With EAM (force field), we obtain for Co₂AgAl (space group No. 156) a polycrystalline shear modulus in the Voigt-Reuss-Hill approximation of 45.35 GPa, an E_VRH of 121.9 GPa, a C11 of 197.5 GPa, a C12 of 110.6 GPa, a C13 of 88.87 GPa and a C33 of 201.5 GPa.
With PBEsol, we obtain for InGa₄Sb₂As₃ (space group No. 160) a polycrystalline shear modulus in the Voigt-Reuss-Hill approximation of 29.32 GPa, an E_VRH of 74.97 GPa, a C11 of 96.75 GPa, a C12 of 38.37 GPa, a C13 of 30.95 GPa and a C33 of 114.0 GPa.
Calculations on KGeO₆I (space group No. 149) with PBEsol yield a polycrystalline shear modulus in the Voigt-Reuss-Hill approximation of 30.67 GPa, an E_VRH of 78.51 GPa, a C11 of 187.1 GPa, a C12 of 82.14 GPa and a C13 of 19.18 GPa.
With SevenNet-0 (machine-learned potential), we obtain for Hf₂GaC (space group No. 194) a polycrystalline shear modulus in the Voigt-Reuss-Hill approximation of 50.45 GPa, an E_VRH of 133.2 GPa, a C11 of 195.5 GPa, a C12 of 77.93 GPa, a C13 of 96.00 GPa and a C33 of 176.8 GPa.